DFT results

Formula & Space group & Case & Theory & Plasma energy of the conductivity under 0.5 eV by DMFT [eV] \\
\hline
D019 Fe$_3$Ge & - & double counting: fixed, kelvin: 600, wavelength: 555 & r2SCAN+DMFT at 600 K with a fixed double counting, paramagnetic, from the conductivity under 0.5 eV & 4.35 \\
Ti$_9$O$_2$N$_4$ & #165 & - & r2SCAN+DMFT at 600 K with no U on the anions, paramagnetic, from the conductivity under 0.5 eV & 3.57 \\
ZnTi$_4$N$_3$ & #194 & - & r2SCAN+DMFT at 600 K with no U on the anions, paramagnetic, from the conductivity under 0.5 eV & 3.98 \\
SrLa$_2$Mn$_6$Ge$_6$ & #139 & - & r2SCAN+DMFT at 600 K with a fixed double counting, paramagnetic, from the conductivity under 0.5 eV & 2.77 \\